| formula | symmetry | system | functional | computed bandgap energy [eV] |
|---|---|---|---|---|
| Co<sub>4</sub>Fe | R-3m, #166 | on the lattice of IrCo4 | PBEsol+DMFT | 0.0 |